| Formula | Space group | Case | Theory | Remark | Result | observed |
|---|---|---|---|---|---|---|
| HfW2N4 | Pnnm | (211) surface | r2SCAN | - | WF 4.16 eV | - |
| Sr4Ag2HgCd3V6O24 | C2/c | (110) surface | r2SCAN | - | surface energy 0.86 J/m2 | - |
| Ta2N | P42/mnm | (111) surface | r2SCAN | - | WF 4.29 eV | - |
| tetragonal GaCoMgO4 | P4122, No. 91 | temperature: 300 | Boltzmann equation in PET-MAD, on a structure that the potential relaxed and DFT didn't | - | relative weight of the Wigner coherence term in κ_lat at 300 K (BTE with an ML interatomic potential) 1.81 %; 4ph share of the total scattering rate of heat-carrying phonons at 300 K (phonon BTE with an ML potential) 2.0 %; Λ50 at 300 K (phonon BTE, MLIP) 181.0 nm; κph(300 K) along a from Boltzmann transport with a machine-learned force field 24.76 W/m·K; lattice thermal conductivity along the b axis at 300 K from the Boltzmann transport equation with a machine-learning potential 24.76 W/m·K; κph ∥ c (300 K, BTE, ML potential) 30.36 W/m·K | - |
| LiHf6N8 | Fm-3m | - | r2SCAN | - | bulk elastic modulus 255 GPa | - |
| chalcopyrite SnCdP2 | I-42d, No. 122 | wavelength: 670, thickness: 2000, diameter: 20, bias: 3, gap: HSE06, bands: semilocal | HSE06, with r2SCAN's spin-orbit correction | - | calculated absorber energy bandgap (Eg) in the photodiode 1.14 eV | - |
| rhombohedral La2Ba3Ge2Se4 | R-3m, No. 166 | - | r2SCAN+rVV10 | - | intermediate-to-maximum principal plasma frequency ratio 1; fraction of incident solar radiation absorbed by a flat surface 66 %; T_vis (daylight, 200 nm thick film) 1 %; plasmonic quality factor −ε1/ε2 at 555 nm 0.00; power reflection coefficient at 555 nm 21 %; polarised reflectance contrast ΔR at 555 nm 4 points | - |
| cubic AuPd4La (100) surface | F-43m, No. 216 | - | r2SCAN | - | surface energy 1.30 J/m2 | - |
| triclinic Ta2CrMg2O8 | P-1, No. 2 | - | r2SCAN+U | - | r2SCAN+U BTE phonon MFP at 50% thermal conductivity accumulation at 300 K 30.6 nm; relative weight of four-phonon processes in the scattering of heat-conducting phonons at 300 K (r2SCAN+U Boltzmann transport) 5.7 % | - |
| TiGeCl6 | R3 | - | r2SCAN+rVV10 | - | net magnetization 0.00 Bohr magnetons per atom | - |
| Ca4Ta3NbN8 | P2/m | (10-1) surface | r2SCAN | - | surface energy 1.05 J/m2 | - |
| rhombohedral Al4GaAs5 | R3m, No. 160 | - | r2SCAN+rVV10 | - | heat of formation -0.57 eV atom⁻¹ | - |
| monoclinic Mg6NO10H7F4 | P21, No. 4 | - | r2SCAN+rVV10 | - | average volume per atom 9.7 Å^3/atom | - |
| LiBaIrF6 | F-43m | - | r2SCAN | - | heat of formation -2.81 eV atom⁻¹ | - |
| Au2SbAsTe2 | P21 | - | perturbation theory (r2SCAN) | - | ε∞ (AMSET input) 20.2 | - |
| 4H-SiC (11-20) surface | - | - | r2SCAN | - | surface energy 3.04 J/m2 | SiC (phase not stated): mean surface energy = 2.8 J/m² (ceramic) |
| trigonal Pb2Li7 | P-3m1, No. 164 | - | r2SCAN, from the optical spectrum | - | intraband plasma frequency 3.76 eV | - |
| hexagonal LaSbSiO6 | P-6c2, No. 188 | - | r2SCAN | - | heat of formation -2.70 eV atom⁻¹ | - |
| tetragonal Cd4RuPr2 | P4/nmm, No. 129 | - | r2SCAN | 4f moments left out | net magnetization 0.00 Bohr magnetons per atom | - |
| ScNb3O6 | R32 | - | HSE06 | - | heat of formation -2.81 eV atom⁻¹ | - |
| tetragonal HfRa2Si2O8 | P4bm, No. 100 | - | r2SCAN | - | heat of formation -3.32 eV atom⁻¹ | - |
| tetragonal InAuNb9 | I4mm, No. 107 | - | r2SCAN | - | heat of formation -0.04 eV atom⁻¹ | - |
| Cs2NiTe2 | Cmmm | temperature: 600, bands: hse06, doping: 21 | Boltzmann transport at a constant relaxation time (r2SCAN's bands fitted to HSE06's, with spin-orbit coupling) | - | p-type Seebeck coefficient S (CRTA, p = 10²¹ cm⁻³, T = 600 K) 60 μV K⁻¹; inertial (conductivity) effective mass at 10²¹ holes/cm³ and 600 K 1.08 m0; Nv*K* (p = 10²¹ cm⁻³, T = 600 K) 0.9; (S²σ)_max for hole doping (CRTA, τ = 10 fs, T = 600 K) 15.3 μW/(cm K²); maximum p-type power factor along the best axis at 600 K (τ = 10 fs) 26.3 μW/(cm K²); thermoelectric power factor (PF) anisotropy ratio, best/worst axis, with hole doping optimised for the best axis (T = 600 K) 11.3 | - |
| monoclinic N2O2B3F11 | C2, No. 5 | - | HSE06 | - | calculated bandgap energy 4.54 eV | - |